First-principles data

formula & space group & case & theory & remark & E_form [eV] \\
\hline
Hf3B2Bi & No. 194 & neutral v_Bi defect, 36-atom cell, μi = μi(pure element) & r²SCAN & - & 1.82 \\
CsFeCl4 (cesium iron chloride) & No. 62 & neutral Li_i defect, 24-atom cell, μi = μi(pure element) & r2SCAN+rVV10 & doubtful: it includes the strain energy of another functional's geometry & -2.23 \\
ScHf5N6 & C2/m & neutral Hf vacancy (site 1 of 3), 36-atom cell, from the pure elements & PET-MAD-S 1.6 (machine-learned potential) & - & 1.91 \\
Y2Ru3CoSi4 (yttrium ruthenium cobalt silicide) & No. 115 & neutral Y_i defect, 30-atom cell, μi = μi(pure element) & WC & doubtful: it includes the strain energy of another functional's geometry & 5.22 \\